Crystal; Symmetry; lab value; Theory; Remark; Result
Au1 C4 Zr6; Cmcm, No. 63; -; r²SCAN; -; "real part ε_1 of the complex permittivity for 633 nm light 4.9; imaginary part of the dielectric constant at a wavelength of 633 nm 13"
Ir1 Mg5 Y1; Cmcm, No. 63; -; r²SCAN; -; "ω_p 3.90 eV; RMS Fermi velocity 5.92 ×10⁵ m/s; product of resistivity and mean free path 20.7 ×10⁻¹⁶ Ω m²; ω_p,min 3.02 eV; Drude plasma energy (maximum over directions) 5.17 eV; figure of merit ρλ along the optimal transport axis 12.9 ×10⁻¹⁶ Ω m²"
Co2O3; R-3; Co2O3 (phase not stated): band gap 1.8 eV (approximate value); r²SCAN; -; r²SCAN bandgap excluding SOC 0.83 eV
At6 Cs2 Pd1; Fm-3m, No. 225; -; r²SCAN+rVV10; -; "ε″ (interband, 3 eV) 3.0; ε″ (interband, 5 eV) 0.98"
Mo1 W3; Cmcm, No. 63; -; r²SCAN; -; "spectral reflectance R(λ) at 450 nm 53 %; spectral reflectance R(λ) at 550 nm 56 %; spectral reflectance R(λ) at 633 nm 55 %; spectral reflectance R(λ) at 650 nm 56 %"
Zr3Ru2Zn; P4/mmm; -; r²SCAN; -; "Zr 4d electron count per atom (filled states) 3.1; normalized first moment of the occupied Zr 4d projected density of states about E_F -2.57 eV; Ru 4d electron count per atom (filled states) 7.4; normalized first moment of the occupied Ru 4d projected density of states about E_F -2.84 eV; Zn 3d electron count per atom (filled states) 9.9; normalized first moment of the occupied Zn 3d projected density of states about E_F -7.44 eV"
La2Ti3O9; P63/m; -; r²SCAN; elastically unstable; density ρ 4.25 g cm⁻³
Bi1 Ni1 O3; P-1, No. 2; -; r²SCAN+U; -; formation enthalpy -1.19 eV per atom
I2 Se2 Th1; C2/m, No. 12; -; r²SCAN+rVV10; -; "shear elastic modulus 7.1 GPa; E-modulus 18.2 GPa; Poisson's ratio ν 0.29; density ρ 5.65 g cm⁻³; bulk modulus 12.8 GPa; elastic anisotropy (universal index) 2.3"
Al5 La1 Pd2; Immm, No. 71; -; r²SCAN; -; "partial DOS of La 5d states at E_F per eV and La atom 0.48; partial DOS of La 4f states at E_F per eV and La atom 0.091; partial DOS of Pd 4d states at E_F per eV and Pd atom 0.14; partial DOS of Al 3p states at E_F per eV and Al atom 0.24"
K2SiCl6; Fm-3m; -; r²SCAN with spin–orbit coupling; -; "SO split-off energy 0.071 eV; valence-band spin-splitting energy 0.00 meV; linear-in-k valence-band spin-splitting parameter 0.00 eV Å; spin splitting Δ_CB 0.00 meV; coefficient α of the linear-in-k spin splitting in the conduction band 0.00 eV Å"
Ag1 K3 O9 Pu2; P-3m1, No. 164; -; r²SCAN; -; average volume per atom 15.2 Å³/atom